Calculated properties

When an O atom (neighbours Ga at 1.97 Å (which has 5 O), In at 2.07 Å (5 O), In at 2.08 Å (5 O)) in amorphous InGaZnO4 (defect-free, quenched sample 2, 1 eV broadening, energy scale calibrated to ZnO's measured peak) is calculated with LAK with a full core hole on r2SCAN geometries (remark: not checked against measurements; a learned potential made the glass), the absolute height of the 1st of 4 peaks in the oxygen K-edge absorption spectrum is 0.80 Mb, the O K-edge XAS intensity at the top of peak 2 of 4 (as a cross section) is 0.78 Mb, the σ_peak (O K-edge XAS, peak 3 of 4) is 0.58 Mb and the O K-edge absorption cross section at the 4th of 4 peaks is 0.40 Mb.